tetragonal ScFeGeH (space group P4/nmm) | DFT (r2SCAN) | energy of formation -0.6 eV per atom
orthorhombic Cs₂Au₂SnS₄ (space group Fddd) | r2SCAN+rVV10 shifted to the HSE06 gap | refractive index at long wavelengths 2.25 | electronic permittivity 5.04 | refractive index at 589 nm 2.37 | birefringence at long wavelengths 0.106 | birefringence at 589 nm 0.131 | Abbe number 13
triclinic Na₆Cu₉(PO₄)₈ (space group P1̄) | DFT (r2SCAN) | elastic constant (C44) 34.1 GPa | elastic constant (C55) 42.7 GPa | elastic constant (C66) 36.4 GPa | elastic constant (C14) -5.1 GPa | elastic constant (C15) 3.5 GPa | elastic constant (C16) 14.5 GPa
triclinic CsAg₂SnCl₈ (space group P1̄) | r2SCAN+rVV10 shifted to the HSE06 gap | refractive index at 589 nm (at 14° from b) 0.69 | refractive index at 589 nm (at 30° from c) 1.83 | refractive index at 589 nm (at 27° from a) 1.86
Bi2CoO5 (space group C2/c) | r2SCAN+U | mean Bader charge (Bi) 2.11 e | mean Bader charge (Co) 1.64 e | mean Bader charge (O) -1.17 e
ScZr12Zn3 (space group P4/mmm) | DFT (r2SCAN) | electrons per atom (filled shells, Sc 3d) 1.8 | band centre from the Fermi level (filled shells, Sc 3d) -1.20 eV | electrons per atom (filled shells, Zr 4d) 3.3 | band centre from the Fermi level (filled shells, Zr 4d) -1.31 eV | electrons per atom (filled shells, Zn 3d) 9.9 | band centre from the Fermi level (filled shells, Zn 3d) -6.77 eV
CrFeB2 (space group Pmc21) | DFT (r2SCAN) | electrons per atom (filled shells, Cr 3d) 5.2 | band centre from the Fermi level (filled shells, Cr 3d) -2.66 eV | electrons per atom (filled shells, Fe 3d) 6.7 | band centre from the Fermi level (filled shells, Fe 3d) -3.05 eV | electrons per atom (filled shells, B 2p) 2.6 | band centre from the Fermi level (filled shells, B 2p) -5.36 eV
monoclinic Cu₂MnSnTe₃S (space group Cm) | r2SCAN+rVV10 | calculated least direct gap 0.33 eV | calculated band gap with spin-orbit coupling 0.27 eV
tetragonal Y₂VZnN (space group P4/mmm) | DFT (r2SCAN) | plasma frequency 2.50 eV | rms Fermi velocity 4.08 ×10⁵ m/s | resistivity times mean free path 33.5 ×10⁻¹⁶ Ω m² | lowest plasma frequency 2.40 eV | highest plasma frequency 2.69 eV | resistivity times mean free path along best axis 29.7 ×10⁻¹⁶ Ω m²
Pd3Pt2Sb2 (space group C2/m) | DFT (r2SCAN) | absorption of a small sphere in water (400 to 700 nm) 18 μm²/μm³ | absorption of a small sphere in water (700 to 1350 nm) 5.3 μm²/μm³
triclinic C₁₅H₁₄ClN₃O₅ (space group P1̄) | r2SCAN+rVV10 | nearest neighbours (H–O) 0.97 Å | nearest neighbours (H–N) 1.04 Å | nearest neighbours (C–H) 1.08 Å | nearest neighbours (O–N) 1.23 Å | nearest neighbours (C–O) 1.24 Å | nearest neighbours (C–N) 1.29 Å
monoclinic Zr₂RuSi₂ (space group C2/m) | DFT (r2SCAN) | field gradient Vzz (Ru) 4.41 ×10²¹ V/m² | field gradient's asymmetry (Ru) 0.03 | quadrupole coupling size (Ru) 49.1 MHz | highest NQR line (Ru) 14.7 MHz